{"formula": "Ga-Zn-O in the amorphous phase (Ga:Zn at. ratio 2:1)", "case": "O atom (bonded to 2 Ga and 1 Zn; 3.08 Å from the defect) at an O vacancy (charge +2; the missing O was bonded to 2 Ga and 1 Zn; nearest metals Zn at 2.2 Å, Ga at 2.7 Å, Ga at 3.3 Å, Ga at 3.5 Å and Zn at 3.5 Å)", "xc": "HSE06 on r²SCAN geometries", "remark": "such values missed their lab check; a learned potential made the glass", "¹⁷O quadrupole coupling C_Q (eQV_zz/h) [MHz]": 6.75}
{"formula": "Ge at the coincidence interface of Ru(0001) with Ta-terminated WC-type TaN(0001)", "case": "one solute atom per 1.01 nm², matched at 16:13 surface cells, rotated by 13.9°, TaN strained by 2.2% and 2.2%", "xc": "r2SCAN", "remark": "not checked against measurements; an idealized interface, with no sites tried inside the TaN; the host has moments that may be an artifact; the conductor would break within itself first", "ΔE_seg^s, bulk Ru substitutional site → Ru fracture surface (negative if segregation is favored) [eV]": -1.69}
{"formula": "amorphous multicomponent oxide with In, Ga and Zn cations in a mole ratio of 1:2:1", "case": "O atom (bonded to 1 In, 1 Ga and 1 Zn; 3.60 Å from the defect) at interstitial H (charge +1; as a hydroxyl; nearest metals Ga at 2.4 Å, Ga at 2.5 Å, In at 2.6 Å, Ga at 2.7 Å and In at 3.0 Å)", "xc": "r2SCAN", "remark": "such values missed their lab check; a learned potential made the glass", "¹⁷O quadrupole coupling C_Q (eQV_zz/h) [MHz]": 5.41, "electric field gradient asymmetry parameter": 0.28}
{"formula": "aqueous conversion of [Fe(CH2N5)2(H2O)4] (octahedral, quintet, ligand bound by 2 ring N) to [Fe(CH2N5)2(H2O)3] (trigonal bipyramidal, quintet, ligand bound by 2 ring N)", "case": "balanced by liquid water; ligand, in any protonation state: 5-aminotetrazolate", "xc": "ωB97M-V/SMD//B3LYP-D4 with 12 explicit outer waters and a learned potential's vibrations", "remark": "not checked against measurements; unsure by about 10 kJ/mol", "standard Gibbs energy change (ΔG°, 25 °C) [kJ mol⁻¹]": 23.0}
{"formula": "amorphous multicomponent oxide with In, Ga and Zn cations in a mole ratio of 2:1:1", "case": "O atom (bonded to 1 In, 2 Ga and 1 Zn; to 2 In and 2 Ga without the defect; 2.81 Å from the defect) at two interstitial H from a split H2 (charge 0; as one H on metal and a hydroxyl; the metals nearest to either H are In at 1.7 Å, Zn at 2.5 Å, Ga at 2.6 Å, In at 2.6 Å and Ga at 3.0 Å)", "xc": "HSE06 on r²SCAN geometries", "remark": "such values missed their lab check; a learned potential made the glass; the structure isn't a minimum in HSE06", "¹⁷O quadrupole coupling C_Q (eQV_zz/h) [MHz]": 3.66}
{"formula": "In-Ga-O in the amorphous phase (In:Ga at. ratio 1:2)", "case": "In atom (bonded to 6 O; to 5 O without the defect; 2.96 Å from the defect) at interstitial H (charge -1; as a hydroxyl; nearest metals In at 2.5 Å, In at 2.5 Å, Ga at 2.5 Å, Ga at 2.6 Å and In at 2.6 Å)", "xc": "r2SCAN", "remark": "such values missed their lab check, which had only other elements; a learned potential made the glass; metals trap two of the electrons, and in HSE06 such forms are almost never as stable as charge +1", "¹¹⁵In NQCC (C_Q) [MHz]": -227, "electric field gradient asymmetry parameter": 0.83}
{"formula": "AlN(10-10) surface with one NH2 bonded to each topmost Al atom and one H to each topmost N atom", "case": "reaction N-AlMe2* + H → N-AlMe(CH2)* + H2 (hydrogen abstraction by a radical; following N-H* + AlMe3 → N-AlMe2* + CH4; the grafted Al is bonded to one N and one NH2 of the surface), slab area 0.93 nm² per cell", "xc": "rev-vdW-DF2//r²SCAN+rVV10", "remark": "not checked against measurements", "energy change on reactant adsorption (adsorbed minus separated) [eV]": -0.33}
{"formula": "amorphous Si3N4 with surface concentrations [F] = 4.3 nm⁻² and [NH] = 4.3 nm⁻²", "case": "etch step (*N)2(*NH)SiF + HCl(g) → (*N)(*NH)SiClF + *NH (HCl breaking the Si-N back bond (to *N)), cleavage of the 1.80 Å bond of the Si initially coordinated by F at 1.59 Å and N at 1.69, 1.80 and 1.84 Å, cell area 1.16 nm²", "xc": "r²SCAN+rVV10", "remark": "one patch of a glass that a learned potential made; one site of one small amorphous model; the surface is metastable, as it has a lower form", "highest occupied level of the slab relative to the vacuum level before reaction [eV]": -6.24, "energy of the lowest unoccupied state of the initial slab, referenced to vacuum [eV]": -2.20, "μ_⊥(TS) − μ_⊥(initial surface) per cell, positive toward the vacuum [e Å]": -0.50, "transition-state Hirshfeld charge of the reacting nitrogen atom [e]": -0.24}